First-principles data

r2SCAN shifted to the HSE06 gap predicts that Pr5Si2O8(SeO3)3F (P-1) has a long-wavelength index of refraction of 1.86, a clamped-ion dielectric permittivity ε(∞) of 3.47, a RI at 589 nm of 1.89, a long-wavelength Δn of 0.031, a birefringence Δn at 589 nm of 0.033 and an Abbe number Vd of 45.
r2SCAN shifted to the HSE06 gap gives Nd3Si2O8Cl (C2/c) a long-wavelength index of refraction of 1.84, a clamped-ion dielectric permittivity ε(∞) of 3.39, a RI at 589 nm of 1.86, a long-wavelength Δn of 0.028, a birefringence Δn at 589 nm of 0.030 and an Abbe number Vd of 54.